* orthorhombic Ca<sub>2</sub>BiSb<sub>2</sub> (Immm): r²SCAN lowest zone-center optical phonon frequency (negative if imaginary) 55.79 1/cm
* trigonal HfZrSe<sub>2</sub>Te<sub>2</sub> (P-3m1): HSE06+D3(BJ) lowest zone-center optical phonon frequency (negative if imaginary) 30.05 1/cm